{"compound": "rubidium osmium fluoride Rb2OsF8", "space_group": "Imm2, no. 44", "method": "r2SCAN", "DOS effective mass md* of the conduction band [m0]": 12, "effective density of states at the conduction band edge at 300 K [cm⁻³]": 1e+21, "spacing of the two lowest CBs [eV]": 0.02, "mh [m0]": 13, "effective hole mass for density of states calculations [m0]": 14, "valence band effective density of states Nv at 300 K [cm⁻³]": 1.3e+21}
{"compound": "C21H12", "space_group": "R3c", "method": "r2SCAN+rVV10", "DOS effective mass md* of the conduction band [m0]": 7.6, "effective density of states at the conduction band edge at 300 K [cm⁻³]": 5.3e+20, "spacing of the two lowest CBs [eV]": 0.00, "mh [m0]": 7.5, "effective hole mass for density of states calculations [m0]": 12, "valence band effective density of states Nv at 300 K [cm⁻³]": 1.1e+21}